r2SCAN+rVV10 run on compacted amorphous SiO2, one CH4 molecule, at one cell's lowest site, centred 2.84 Å from the nearest atom of the undisturbed glass, closest contact H to O 2.25 Å, at rest (remark: the glass is a bond-switching model) finished: net Bader charge on the molecule = 0.00 e, maximum intramolecular bond length d_max = 1.089 Å, maximum atomic displacement of the glass = 0.13 Å, ΔE_strain of the amorphous host = 0.09 eV